Simulation summary

When a lithium substitutional on gallium (Li(Ga)) in GaN (q = 0, point group Cs, approximately C_3v) is calculated with r2SCAN meta-GGA, the mean distance from Li to 2 N neighbours (for the defect's Li) is 1.968 Å and the net spin moment is 2 μB.